Calculated properties

Crystal, Case, Theory, Remark, Binding energy (positive if bound) relative to a free S atom (charge 0 before and after) [eV]
"V_O–S complex near the a-SiO2/a-InGaZnO4 interface, model 2", "d_int = 0.5 Å (in a-InGaZnO4, from interface #2)", r2SCAN, one site in one model; not checked against measurements, 4.70